First-principles data

Cd1 Ni3 [Pmm2, No. 25] by HSEsol → calculated energy gap 0.00 eV
Cs2PdO2 [Immm] by MACE-MPA-0 (machine-learned potential) → polycrystalline shear modulus in the Voigt-Reuss-Hill approximation 16.75 GPa, Young's modulus (Voigt–Reuss–Hill average) 45.37 GPa, Poisson's ratio νH in the Hill approximation 0.355, polycrystalline P-wave velocity 3.481 km/s, vt (polycrystal) 1.653 km/s, elastic-constant Debye temperature TD 197.9 K
UPdAs2 [P4/nmm] by SCAN+rVV10 → calculated energy gap 0.00 eV
Br1 Cl1 Cu1 O2 Pb2 [I4mm, No. 107] by AM05 → calculated energy gap 0.00 eV